DFT results

Within GW (G0W0@r²SCAN), a N-for-O substitution (N_O) (next to 2 Al, 1 Fe and 1 Mg) in orthorhombic MgFeAlO4 (#74) (1 out of 16) is found to have a computed maximum gap around the Fermi energy of 1.893 eV and a computed gap between the highest occupied and lowest unoccupied levels of 1.893 eV. V substituting for Sn in ZnSnSb2 (I-42d) (10% V) was studied in hybrid DFT (HSE06) (remark: doubtful: the cells may be in different spin or electronic states, so their differences needn't come from the stated change), where its computed maximum gap around the Fermi energy equals 0.550 eV. Experiment gives undoped ZnSnSb2 (chalcopyrite, I-42d) a band gap of 0.4 eV (298 K). Within DD-RSH-CAM, neutral Ge on the C site (Ge_C) (site 2 of 2) in orthorhombic Ge3Si2C3 (#42) (40-atom supercell) is found to have a computed maximum gap around the Fermi energy of 0.925 eV and a computed gap between the highest occupied and lowest unoccupied levels of 0.925 eV. Within hybrid DFT (HSE06), a neutral H vacancy in LiH3N3C3O3Cl (R3m) (28-atom cell) is found to have a computed maximum gap around the Fermi energy of 2.946 eV, a computed gap between the highest occupied and lowest unoccupied levels of 2.555 eV, a total spin moment ms of the cell of 1 Bohr magnetons and a largest single-site spin moment (m_max) of 0.457 Bohr magnetons. Within DFT (r2SCAN), neutral Cd on the Hg site (Cd_Hg) in orthorhombic CdHgZn2Te4 (#38) (32-atom supercell) is found to have a computed maximum gap around the Fermi energy of 0.915 eV and a computed gap between the highest occupied and lowest unoccupied levels of 0.915 eV. Within hybrid DFT (HSE06), a neutral missing Zr atom (Va_Zr) in monoclinic ZrVO4 (#12) (36-atom supercell) is found to have a computed maximum gap around the Fermi energy of 2.280 eV, a computed gap between the highest occupied and lowest unoccupied levels of 2.280 eV, a total spin moment ms of the cell of 2 Bohr magnetons and a largest single-site spin moment (m_max) of 0.783 Bohr magnetons. Within hybrid DFT (HSE06), monoclinic Al4NP3 (#8) is found to have a computed maximum gap around the Fermi energy of 1.272 eV and a computed gap between the highest occupied and lowest unoccupied levels of 1.272 eV. natisite-type Na2TiGeO5 was studied in HISS, where its computed maximum gap around the Fermi energy equals 6.260 eV and its computed gap between the highest occupied and lowest unoccupied levels equals 6.260 eV. Potassium replacing rubidium in RbNbOBr₄ (C2, monoclinic) (1 in 4) was studied in r²SCAN+D3(BJ), where its computed maximum gap around the Fermi energy equals 2.158 eV and its computed gap between the highest occupied and lowest unoccupied levels equals 2.158 eV. Neutral Al on the In site (Al_In) in trigonal InAl3P2As2 (#156) (72-atom supercell) was studied in r²SCAN+D4, where its computed maximum gap around the Fermi energy equals 1.926 eV and its computed gap between the highest occupied and lowest unoccupied levels equals 1.926 eV. tetragonal CaZrV2O8 (#119) was studied in HISS, where its computed maximum gap around the Fermi energy equals 4.854 eV and its computed gap between the highest occupied and lowest unoccupied levels equals 4.854 eV. Within DD-RSH-CAM, orthorhombic zinc silicon nitride (#33) is found to have a computed maximum gap around the Fermi energy of 5.614 eV and a computed gap between the highest occupied and lowest unoccupied levels of 5.614 eV.